Relaxed structures from a DFT study of Ni on Ga's site at the perfect basal screw dislocation in GaN (P63mc)

They can include metastable forms and reference structures, such as a clean host or a free molecule. Learned potentials proposed many of the starting structures, and made any amorphous part.

The defect in the dipole's cell (Ga287N288Ni, net moment 3 μB), relaxed in r2SCAN:
576
Lattice="16.6421 -15.5336 1.5917 16.5744 15.5336 -1.592 0 0 12.7345" pbc="T T T"
N 23.266 7.444 -0.687
Ga 10.364 8.084 -0.627
N 12.204 7.45 -0.475
Ga 21.429 8.093 -0.516
N 21.436 10.045 -0.495
Ga 12.21 10.669 -0.487
N 21.428 4.878 -0.406
Ga 12.22 5.5 -0.417
N 17.736 7.46 -0.408
Ni 15.897 8.086 -0.401
N 15.9 10.034 -0.401
Ga 17.738 10.671 -0.397
N 15.904 4.858 -0.312
Ga 17.733 5.511 -0.323
N 17.734 12.626 -0.322
Ga 15.896 13.262 -0.297
N 12.204 2.262 -0.183
Ga 21.402 2.927 -0.246
N 17.724 2.273 -0.136
Ga 15.892 2.911 -0.145
N 15.928 -0.318 0.137
Ga 17.757 0.327 0.113
N 21.446 -0.319 0.203
Ga 12.24 0.317 0.181
N 3.86 2.274 0.209
Ga 29.743 2.911 0.196
N 17.768 -2.903 0.324
Ga 15.929 -2.268 0.299
Ga 23.252 0.35 0.276
N 12.246 -2.919 0.39
Ga 21.462 -2.271 0.419
N 10.43 -0.324 0.378
N 26 2.248 0.35
Ga 10.413 -2.269 0.533
N 23.298 -2.893 0.629
Ga 7.61 2.904 0.562
N 7.613 4.853 0.611
Ga 26.051 5.49 0.629
N 10.404 -5.499 0.653
Ga 23.309 -4.848 0.655
N 27.012 -5.498 0.94
Ga 6.701 -4.848 0.938
Ga 24.201 8.085 0.883
N 6.691 -2.893 0.965
Ga 24.217 2.904 1.032
N 24.22 4.853 0.982
Ga 9.444 5.49 0.965
N 9.431 7.443 0.951
Ga 27.021 -2.269 1.061
N 20.496 7.463 1.09
Ga 13.139 8.09 1.116
N 13.136 10.036 1.11
Ga 20.505 10.68 1.113
N 28.853 -2.918 1.204
Ga 4.854 -2.271 1.175
N 27.038 -0.324 1.216
N 9.393 2.248 1.244
N 13.148 4.86 1.198
Ga 20.498 5.514 1.186
N 14.976 7.453 1.192
Ga 18.653 8.099 1.179
N 18.665 10.047 1.188
Ga 14.976 10.666 1.191
Ga 6.645 0.35 1.318
N 18.662 4.873 1.273
Ga 14.984 5.504 1.262
N 14.975 12.62 1.279
Ga 18.658 13.266 1.277
N 4.838 -0.319 1.391
Ga 28.849 0.316 1.413
N 20.468 2.275 1.386
Ga 13.136 2.912 1.399
Ga 18.645 2.922 1.433
N 32.536 -0.321 1.457
Ga 1.148 0.327 1.482
N 14.968 2.269 1.462
N 15.002 -13.265 1.725
N 18.685 -0.316 1.73
Ga 15 0.321 1.712
Ga 20.509 0.339 1.746
Ga 18.679 -12.613 1.753
N 13.175 -0.324 1.788
N 28.812 2.261 1.778
Ga 4.794 2.926 1.841
N 18.698 -10.662 1.912
Ga 15.015 -10.031 1.921
N 15.008 -2.909 1.907
Ga 18.692 -2.266 1.908
Ga 26.986 2.907 1.944
N 13.18 -10.675 1.987
Ga 20.535 -10.021 1.999
N 15.008 -8.081 1.993
Ga 18.695 -7.439 2.009
N 18.698 -5.488 1.999
Ga 15.009 -4.859 1.994
N 20.53 -2.902 2.011
Ga 13.17 -2.273 1.955
N 24.295 -0.312 2.02
Ga 9.445 0.319 1.961
N 6.59 2.242 2.025
N 20.534 -8.072 2.095
Ga 13.168 -7.448 2.061
N 13.171 -5.499 2.075
Ga 20.538 -4.854 2.072
N 9.464 -8.091 2.234
N 9.463 -2.906 2.166
Ga 24.248 -2.256 2.231
N 26.996 4.85 2.18
Ga 6.663 5.489 2.193
Ga 24.236 -7.448 2.302
N 24.242 -5.493 2.269
Ga 9.472 -4.857 2.258
N 7.634 -5.493 2.508
Ga 26.08 -4.856 2.519
Ga 7.64 -2.256 2.546
N 23.266 7.444 2.496
N 26.071 -2.906 2.611
N 10.389 4.851 2.597
Ga 23.27 5.49 2.584
Ga 10.367 8.084 2.555
N 12.21 7.451 2.705
Ga 21.429 8.093 2.667
N 21.436 10.045 2.689
Ga 12.21 10.668 2.697
N 3.922 -2.901 2.766
Ga 29.779 -2.274 2.823
N 7.688 -0.312 2.758
Ga 26.053 0.319 2.817
N 23.197 2.243 2.752
Ga 10.378 2.908 2.833
N 21.428 4.877 2.777
Ga 12.221 5.501 2.765
N 17.739 7.458 2.778
Ga 15.902 8.094 2.779
N 15.901 10.042 2.784
Ga 17.739 10.682 2.787
Ga 21.402 2.927 2.937
N 15.905 4.865 2.87
Ga 17.74 5.509 2.86
N 17.735 12.631 2.862
Ga 15.895 13.264 2.886
N 2.077 -0.317 3.048
N 29.784 -0.325 2.99
Ga 3.901 0.339 3.032
N 12.204 2.263 3
N 17.723 2.275 3.048
Ga 15.892 2.915 3.038
Ga 31.608 0.321 3.066
N 17.757 -13.26 3.322
Ga 15.926 -12.619 3.332
N 15.928 -0.318 3.321
Ga 17.756 0.328 3.296
N 21.446 -0.319 3.387
Ga 12.24 0.317 3.365
N 3.86 2.274 3.392
Ga 29.743 2.911 3.379
N 15.938 -10.669 3.499
Ga 17.774 -10.025 3.51
N 17.768 -2.903 3.508
Ga 15.929 -2.268 3.483
Ga 23.252 0.35 3.459
N 26 2.248 3.534
N 21.463 -10.657 3.592
Ga 12.253 -10.035 3.603
N 17.771 -8.076 3.594
Ga 15.931 -7.443 3.585
N 15.934 -5.493 3.587
Ga 17.772 -4.854 3.582
N 12.246 -2.919 3.574
Ga 21.462 -2.271 3.603
N 10.43 -0.324 3.561
N 12.24 -8.084 3.66
Ga 21.465 -7.442 3.702
N 21.469 -5.489 3.681
Ga 12.244 -4.866 3.673
Ga 10.413 -2.269 3.716
Ga 7.61 2.904 3.746
Ga 10.399 -7.451 3.812
N 10.404 -5.499 3.837
Ga 23.309 -4.848 3.839
N 23.298 -2.893 3.813
N 7.614 4.853 3.795
Ga 26.051 5.49 3.812
N 23.302 -8.09 3.872
N 27.012 -5.499 4.124
Ga 6.701 -4.848 4.122
N 6.691 -2.893 4.148
Ga 9.445 5.49 4.148
N 9.433 7.443 4.134
Ga 24.201 8.085 4.067
Ga 27.021 -2.269 4.245
Ga 24.217 2.904 4.215
N 24.22 4.853 4.166
N 20.5 7.462 4.274
Ga 13.136 8.087 4.306
N 13.138 10.035 4.294
Ga 20.505 10.68 4.297
N 28.854 -2.918 4.388
Ga 4.854 -2.271 4.359
N 27.038 -0.324 4.4
N 9.393 2.248 4.427
N 13.147 4.86 4.382
Ga 14.982 5.504 4.448
Ga 20.5 5.513 4.371
N 14.977 7.454 4.375
Ga 18.661 8.096 4.362
N 18.664 10.046 4.37
Ga 14.975 10.675 4.376
Ga 6.645 0.35 4.502
N 18.664 4.872 4.458
N 14.974 12.625 4.463
Ga 18.659 13.268 4.462
N 4.838 -0.319 4.575
N 32.536 -0.319 4.641
Ga 28.849 0.316 4.596
N 14.968 2.271 4.645
N 20.468 2.275 4.569
Ga 13.135 2.913 4.582
Ga 18.645 2.922 4.617
Ga 1.148 0.327 4.665
N 15.002 -13.264 4.908
Ga 18.679 -12.612 4.936
N 18.685 -0.316 4.914
Ga 15 0.322 4.895
Ga 20.509 0.339 4.929
N 13.176 -0.323 4.972
N 28.812 2.262 4.961
Ga 4.794 2.926 5.024
N 18.698 -10.662 5.096
Ga 15.015 -10.031 5.105
N 15.008 -2.909 5.091
Ga 13.17 -2.272 5.139
Ga 18.692 -2.266 5.092
Ga 9.445 0.319 5.144
Ga 26.985 2.907 5.128
N 13.18 -10.675 5.171
Ga 20.535 -10.021 5.183
N 15.008 -8.081 5.177
Ga 13.168 -7.448 5.245
Ga 18.695 -7.439 5.192
N 18.698 -5.488 5.183
Ga 15.009 -4.859 5.177
N 20.53 -2.902 5.195
N 24.295 -0.312 5.204
N 6.59 2.243 5.209
N 20.534 -8.072 5.279
N 13.171 -5.499 5.259
Ga 20.538 -4.854 5.256
N 9.463 -2.906 5.35
N 9.464 -8.091 5.417
Ga 9.472 -4.857 5.442
Ga 24.248 -2.256 5.415
N 26.996 4.85 5.364
Ga 6.664 5.49 5.376
Ga 24.237 -7.448 5.485
N 24.242 -5.493 5.453
N 7.634 -5.493 5.692
Ga 26.08 -4.857 5.703
Ga 7.641 -2.256 5.73
N 23.268 7.444 5.681
Ga 10.367 8.083 5.741
N 26.071 -2.906 5.795
N 10.389 4.851 5.781
Ga 23.271 5.49 5.768
N 7.687 -0.312 5.941
N 23.197 2.243 5.936
N 12.208 7.451 5.892
Ga 21.432 8.092 5.851
N 21.436 10.045 5.872
Ga 12.21 10.668 5.88
N 3.922 -2.901 5.95
Ga 29.778 -2.272 6.006
Ga 26.053 0.319 6.001
Ga 10.378 2.908 6.017
N 21.429 4.877 5.961
Ga 12.22 5.5 5.95
Ga 17.74 5.509 6.044
N 17.738 7.459 5.96
Ga 15.899 8.093 5.968
N 15.9 10.042 5.966
Ga 17.739 10.681 5.971
N 17.735 12.631 6.045
Ga 21.402 2.926 6.121
N 15.904 4.866 6.055
Ga 15.896 13.266 6.07
N 2.077 -0.315 6.232
N 29.784 -0.323 6.173
Ga 3.901 0.339 6.216
N 12.204 2.263 6.184
N 17.723 2.275 6.231
Ga 15.892 2.916 6.222
Ga 31.608 0.321 6.25
N 17.757 -13.26 6.506
Ga 15.926 -12.619 6.515
N 15.928 -0.317 6.505
Ga 12.24 0.318 6.548
Ga 17.756 0.329 6.48
N 21.446 -0.319 6.57
Ga 23.252 0.35 6.643
N 3.86 2.275 6.576
Ga 29.743 2.912 6.563
N 15.938 -10.669 6.683
Ga 17.774 -10.025 6.693
N 17.768 -2.903 6.691
Ga 15.929 -2.268 6.667
N 10.43 -0.324 6.745
N 26 2.248 6.718
N 21.464 -10.657 6.776
Ga 12.253 -10.034 6.786
N 12.24 -8.084 6.844
N 17.771 -8.076 6.777
Ga 15.931 -7.443 6.768
N 15.934 -5.493 6.771
Ga 17.772 -4.853 6.766
N 12.246 -2.918 6.757
Ga 21.462 -2.271 6.786
Ga 21.466 -7.442 6.885
N 21.47 -5.489 6.864
Ga 12.244 -4.865 6.856
Ga 10.413 -2.268 6.9
Ga 7.61 2.904 6.929
Ga 10.399 -7.451 6.995
N 10.404 -5.499 7.021
Ga 23.309 -4.848 7.023
N 23.298 -2.893 6.996
N 7.613 4.853 6.979
Ga 26.051 5.49 6.996
N 23.303 -8.09 7.055
N 27.012 -5.499 7.307
Ga 6.701 -4.848 7.306
N 6.691 -2.893 7.332
N 24.22 4.853 7.35
Ga 9.444 5.49 7.332
N 9.432 7.443 7.318
Ga 24.202 8.086 7.251
Ga 27.021 -2.269 7.428
Ga 24.217 2.904 7.399
Ga 4.854 -2.27 7.542
N 20.501 7.462 7.457
Ga 13.136 8.087 7.493
Ga 18.662 8.096 7.544
N 13.137 10.035 7.477
Ga 20.505 10.68 7.48
N 28.854 -2.918 7.571
N 27.038 -0.324 7.583
N 9.393 2.248 7.611
N 13.147 4.86 7.567
N 18.664 4.873 7.641
Ga 14.982 5.504 7.634
Ga 20.5 5.513 7.554
N 14.976 7.455 7.562
N 18.664 10.046 7.553
Ga 14.975 10.675 7.559
N 14.974 12.625 7.646
Ga 18.659 13.268 7.645
Ga 6.645 0.351 7.686
N 4.838 -0.319 7.758
N 32.536 -0.318 7.824
Ga 1.148 0.328 7.849
Ga 28.848 0.317 7.78
N 14.968 2.272 7.829
N 20.468 2.275 7.753
Ga 13.135 2.913 7.766
Ga 18.645 2.922 7.801
N 15.002 -13.264 8.092
Ga 18.679 -12.612 8.12
N 18.685 -0.315 8.097
Ga 15 0.323 8.079
Ga 20.509 0.34 8.113
N 28.812 2.262 8.145
N 13.176 -0.323 8.155
Ga 4.794 2.926 8.208
N 18.698 -10.662 8.279
Ga 15.015 -10.031 8.288
N 15.008 -2.909 8.274
Ga 13.17 -2.272 8.322
Ga 18.692 -2.266 8.275
Ga 9.445 0.319 8.328
Ga 26.986 2.907 8.312
N 13.18 -10.675 8.354
Ga 20.535 -10.021 8.366
N 15.008 -8.081 8.36
Ga 13.168 -7.448 8.428
Ga 18.695 -7.439 8.376
N 13.171 -5.499 8.443
N 18.698 -5.488 8.366
Ga 15.009 -4.859 8.361
Ga 20.538 -4.854 8.439
N 20.53 -2.901 8.379
N 24.295 -0.312 8.387
N 6.59 2.243 8.393
N 20.535 -8.072 8.462
N 9.463 -2.906 8.533
N 26.996 4.85 8.548
N 9.464 -8.091 8.601
N 24.242 -5.493 8.637
Ga 9.472 -4.857 8.626
Ga 24.248 -2.256 8.599
Ga 6.663 5.49 8.56
Ga 24.236 -7.448 8.669
N 7.634 -5.493 8.875
Ga 26.08 -4.857 8.886
Ga 7.641 -2.256 8.914
N 23.267 7.444 8.864
Ga 10.366 8.084 8.925
N 26.071 -2.906 8.979
N 10.389 4.851 8.965
Ga 23.271 5.49 8.952
Ga 21.43 8.093 9.035
N 3.922 -2.901 9.134
N 7.687 -0.312 9.125
N 23.197 2.243 9.12
N 21.428 4.878 9.145
Ga 12.221 5.501 9.135
N 12.207 7.451 9.077
N 17.739 7.459 9.141
N 15.901 10.042 9.147
N 21.436 10.045 9.056
Ga 12.209 10.668 9.063
Ga 29.778 -2.272 9.19
Ga 26.053 0.319 9.184
Ga 10.378 2.908 9.201
N 15.904 4.867 9.24
Ga 17.74 5.51 9.227
Ga 15.902 8.095 9.157
Ga 17.739 10.682 9.154
N 17.735 12.631 9.229
Ga 21.402 2.927 9.305
Ga 15.895 13.263 9.255
N 2.077 -0.316 9.415
N 29.784 -0.323 9.357
Ga 3.901 0.339 9.399
Ga 31.608 0.321 9.434
N 12.204 2.263 9.368
N 17.723 2.276 9.415
Ga 15.891 2.917 9.407
N 17.757 -13.259 9.689
Ga 15.926 -12.619 9.699
N 15.928 -0.318 9.688
Ga 12.24 0.318 9.732
Ga 17.756 0.329 9.664
Ga 29.743 2.911 9.746
N 21.446 -0.319 9.754
Ga 23.252 0.351 9.827
N 3.86 2.275 9.759
N 15.938 -10.669 9.867
Ga 17.774 -10.026 9.877
Ga 17.772 -4.854 9.949
N 12.246 -2.919 9.941
N 17.768 -2.903 9.875
Ga 15.929 -2.268 9.85
N 10.43 -0.324 9.929
N 26 2.248 9.901
N 21.463 -10.657 9.959
Ga 12.253 -10.034 9.97
N 12.24 -8.084 10.027
N 17.772 -8.076 9.961
Ga 15.931 -7.443 9.952
N 15.934 -5.493 9.954
N 21.469 -5.489 10.048
Ga 12.244 -4.866 10.04
Ga 21.462 -2.27 9.97
Ga 21.465 -7.442 10.069
Ga 10.413 -2.269 10.083
Ga 7.61 2.904 10.113
N 23.302 -8.09 10.239
Ga 10.399 -7.451 10.179
N 10.404 -5.499 10.204
Ga 23.309 -4.848 10.206
N 23.298 -2.893 10.18
N 7.613 4.853 10.162
Ga 26.051 5.49 10.18
Ga 24.201 8.086 10.435
N 27.012 -5.499 10.491
Ga 6.701 -4.848 10.489
N 6.691 -2.893 10.516
N 24.22 4.853 10.534
Ga 9.444 5.49 10.516
N 9.43 7.443 10.502
Ga 27.021 -2.269 10.612
Ga 24.217 2.904 10.583
N 20.497 7.463 10.641
Ga 4.854 -2.271 10.726
Ga 20.498 5.514 10.738
N 14.975 7.455 10.745
Ga 13.135 8.089 10.68
Ga 18.654 8.099 10.727
N 13.135 10.036 10.66
N 18.665 10.047 10.735
Ga 14.976 10.665 10.744
Ga 20.505 10.68 10.664
N 28.854 -2.918 10.755
N 27.038 -0.324 10.767
N 9.393 2.248 10.795
N 13.149 4.861 10.751
N 18.662 4.874 10.826
Ga 14.985 5.507 10.823
N 14.975 12.619 10.831
Ga 18.658 13.265 10.829
N 4.838 -0.319 10.942
Ga 6.644 0.35 10.869
N 20.468 2.275 10.937
N 32.536 -0.32 11.009
Ga 1.148 0.327 11.033
Ga 28.849 0.316 10.964
N 14.968 2.269 11.012
Ga 13.136 2.913 10.95
Ga 18.645 2.923 10.985
N 15.002 -13.264 11.276
Ga 18.679 -12.612 11.304
N 13.175 -0.324 11.339
N 18.685 -0.316 11.281
Ga 15 0.321 11.262
Ga 20.509 0.34 11.297
N 28.812 2.261 11.329
Ga 4.794 2.926 11.391
N 13.18 -10.675 11.538
N 18.698 -10.662 11.463
Ga 15.015 -10.031 11.472
Ga 20.535 -10.021 11.55
N 15.009 -8.081 11.544
Ga 15.009 -4.859 11.545
N 15.008 -2.909 11.458
Ga 13.17 -2.273 11.506
Ga 18.692 -2.266 11.459
Ga 9.445 0.319 11.511
Ga 26.986 2.907 11.495
N 20.534 -8.072 11.646
Ga 13.168 -7.448 11.612
Ga 18.695 -7.439 11.559
N 13.171 -5.499 11.626
N 18.698 -5.488 11.55
Ga 20.538 -4.854 11.623
N 20.53 -2.902 11.562
N 24.295 -0.312 11.571
N 6.59 2.242 11.576
N 9.463 -2.906 11.717
N 26.996 4.85 11.731
Ga 6.663 5.489 11.744
N 9.464 -8.091 11.785
N 24.242 -5.493 11.82
Ga 9.472 -4.857 11.809
Ga 24.248 -2.256 11.782
Ga 24.235 -7.448 11.852
N 7.634 -5.493 12.059
Ga 26.08 -4.856 12.07
Ga 7.64 -2.256 12.097
N 10.388 4.851 12.148
Ga 23.27 5.49 12.135
N 26.071 -2.906 12.162
N 3.922 -2.901 12.317
N 7.688 -0.312 12.309
N 23.197 2.243 12.303
Ga 29.779 -2.275 12.374
Ga 26.053 0.319 12.368
Ga 10.378 2.907 12.384
N 29.784 -0.325 12.54
N 2.077 -0.317 12.599
Ga 3.901 0.339 12.583
Ga 31.608 0.32 12.618
N 17.757 -13.26 12.873
Ga 15.926 -12.619 12.883
N 15.938 -10.67 13.05
N 21.463 -10.657 13.143
Ga 17.774 -10.026 13.061
N 17.771 -8.076 13.144
Ga 15.931 -7.443 13.136
N 15.934 -5.493 13.138
Ga 17.772 -4.854 13.133
Ga 12.253 -10.035 13.154
N 12.24 -8.084 13.211
N 21.469 -5.489 13.231
Ga 12.244 -4.866 13.224
Ga 21.465 -7.442 13.253
N 23.302 -8.09 13.423
Ga 10.399 -7.451 13.363
